We ran ωB97M-V/SMD//B3LYP-D4 on the first intermediate in the aqueous cleavage of the Si-Si bond of Si(OH)3-SiH2PH2 (a cluster model of phosphorus-doped silicon) by water (3 further explicit waters, in pure water, associative path; at this point: adduct) and found that its Wiberg bond index of the Si–Si bond to the leaving group is 0.87, its partial charge on the central Si from IAO population analysis is 1.53 e and its intrinsic atomic orbital (IAO) charge of the departing silicon is 0.27 e.
We ran optB88-vdW//rev-vdW-DF2 on the splitting of surface-bound NiCl2 into adsorbed NiCl and one chlorine adatom on the silicon-terminated (111) face of NiSi2 precovered with 6.1 iodine atoms per square nanometer (1.15 nm² cell) (remark: this method puts whole depositions too far uphill; a bond is so stretched that an adsorbate may be little more than its pieces; an adsorbed state may be short-lived) and found that its reaction energy with each species adsorbed separately is -0.28 eV.
We ran HSE06 on a F substitutional on O in rutile TiO2 in P4_2/mnm (net spin 0 μB at charge +1 and 1 μB at charge 0) (remark: depends on the cell's size; from an extrapolated curve; such values missed their lab check) and found that its Franck–Condon energy EFC in final charge state 0, from the ground-state geometry of initial charge state +1 is 0.92 eV and its electron–phonon coupling strength (Huang–Rhys factor) in charge state 0, from the geometry of charge state +1 is 26.
When an O atom (neighbours Ga at 1.86 Å (which has 4 O), In at 2.11 Å (5 O), In at 2.29 Å (6 O), In at 2.39 Å (7 O)) in amorphous oxide of In and Ga in the atomic ratio 2:1 (defect-free, quenched sample 8, 1 eV broadening, energy scale calibrated to ZnO's measured peak) is calculated with r2SCAN with half a core hole (remark: such values missed their lab check; a learned potential made the glass), the photon energy at which the O K-edge absorption cross section first reaches 0.25 Mb is 531.71 eV, the centroid energy of the O K-edge absorption spectrum between 528 and 548 eV is 539.01 eV, the 1st peak energy in O K-XANES (of 3 peaks) is 533.7 eV, the E_peak (O K-edge XAS, 2nd of 3 peaks) is 539.8 eV and the O K-edge absorption peak energy (3rd of 3 peaks) is 545.8 eV.
We ran PBEsol on the band of the symmetric Sn-N stretch of N bonded to two C and Sn (mixed with the skeletal bend at N bonded to two C and Sn; one mode per cell) at the reacting site after the step O-SiMe3* + Sn(NMe2)4 → O-Sn(NMe2)3* + SiMe3(NMe2) (earlier: SiMe3(NMe2) binds at O-H and loses NMe2 as HNMe2) on hydroxylated α-cristobalite SiO2(101) (single silanols, 4.9 OH/nm²) (1.6 nm² cell) (remark: the product may have lower forms) and found that its mean bond distance of the stretching bonds is 2.060 angstrom.
When the band of the torsion of OH bonded to Hf (mixed with the motion of the slab's own bonds; one mode per cell) at the reacting site before the step O-H* + TiCl4 → O-TiCl3* + HCl on hydroxylated monoclinic HfO2(-111), with 2.3 terminal OH and 2.3 bridging OH per nm² (1.3 nm² cell) is calculated with PBEsol (remark: not checked against measurements; less sure, as it couples to atoms that were held; rough, from few k-points), the infrared band strength per cell, summed over the two in-plane axes is 200 km/mol.
When a Cl atom (bonded to Si, and to Al of the surface) of intact adsorbed SiH2Cl2 on clean amorphous Al2O3 surface (coverage 0.90 per nm²) is calculated with HSE06 ΔSCF on r2SCAN+rVV10 geometries (remark: not checked against measurements; one small patch, and a learned potential made the glass; at best metastable, as a reacted form is lower), the Cl 2p3/2 binding energy shift relative to Cl bonded to Si in gas-phase SiH2Cl2 is 0.38 eV.
We ran PBEsol on HSE06 geometries on an O vacancy (charge 0; 1.9 Å into the amorphous Al2O3 from the interface; nearest its centre are Al at 1.7 Å, Al at 1.7 Å and Al at 2.0 Å) in a stack of amorphous Al2O3 layer on beta-Ga2O3(-201) (remark: atoms' shifts narrowly missed their lab check; one small model of the interface; the glass has partly ordered) and found that its defect-induced initial-state O 1s core-level shift for one atom 2.9 Å from the defect center is 0.07 eV, its initial-state O 1s BE shift due to the defect for the atom with the 3rd highest of 3 distinct values 3.0 Å from its center is -0.19 eV, its initial-state O 1s shift from the defect for the 2nd highest-valued of 3 atom sorts at 3.0 Å from the defect's centre, averaged over 2 atoms is -0.06 eV, its defect-induced O 1s XPS binding energy shift in the initial-state approximation for the one atom of the highest-valued of 3 types located 3.0 Å from the center of the defect is 0.02 eV, its defect-induced initial-state O 1s core-level shift for one atom 3.2 Å from the defect center is -0.01 eV and its defect-induced initial-state O 1s core-level shift for one atom 3.3 Å from the defect center is 0.05 eV.